{"compound": "La3Al", "space_group": "Pm-3m, no. 221", "observed": "density = 5.576 g/cm³ (cubic, X-ray density), a = 5.093 Å (Cu3Au type)", "method": "PBEsol", "ρ [g/cm^3]": 6.313, "mean nearest-neighbour distance [Å]": 3.455, "unit cell dimension a [Å]": 4.887, "avg. NN distance at the Al site (12 neighbors) [Å]": 3.455}
{"compound": "TiTa2W3", "space_group": "P4/mmm, no. 123", "method": "PBEsol", "elastic constant C33 [GPa]": 337.9, "elastic constant C44 [GPa]": 58.79, "ν_VRH": 0.370, "speed of sound (longitudinal, polycrystalline) [km/s]": 4.487, "S-wave velocity of the polycrystalline material [km/s]": 2.040, "Debye temperature (elastic) [K]": 270.6}
{"compound": "RbNaAuBi", "space_group": "Ama2, no. 40", "method": "r²SCAN+D3(BJ)-ATM", "remark": "doubtful", "ε_s": 16.4}
{"compound": "La4Au3Ge", "space_group": "Pmm2, no. 25", "method": "HSE06", "average volume per atom [A^3/atom]": 28.0}
{"compound": "CaSiN2", "space_group": "Cmce", "method": "PBEsol", "formation enthalpy [eV per atom]": -1.30}
{"compound": "Ag3TaSSe3", "space_group": "R3m, no. 160", "method": "PBEsol", "hole effective mass m_h* harmonically averaged over directions [m0]": 0.621, "G_H [GPa]": 12.60, "E_VRH [GPa]": 32.60, "elastic constant C11 [GPa]": 40.85, "elastic constant C12 [GPa]": 15.43}
{"compound": "ordered BiSe0.5S0.5", "space_group": "R3m, no. 160", "method": "GAM", "density of states N(E) averaged over approximately E_F ± 0.2 eV [states/eV per atom]": 0.457, "⟨v_F⟩ [10⁵ m/s]": 5.448}
{"compound": "HfZrTi2As2", "space_group": "I4mm, no. 107", "system": "at 5 GPa", "method": "r2SCAN", "average volume per atom [A^3/atom]": 16.9}